orthorhombic CaLaPdZn2 in No. 44, +1.2% isotropic strain within the (100) plane
functional: r²SCAN
longest distance from La to its first shell of neighbours: 3.861 Å
strain normal to the (100) plane: -0.855 %

LaCeIr2Ga6 in Amm2, -1% biaxial strain in the (001) plane
functional: r²SCAN
longest distance from La to its first shell of neighbours: 3.456 Å
strain normal to the (001) plane: 1.102 %

orthorhombic LaTaO4, +1.5% isotropic strain within the (100) plane
functional: HSE06
longest distance from La to its first shell of neighbours: 3.049 Å
strain normal to the (100) plane: -0.700 %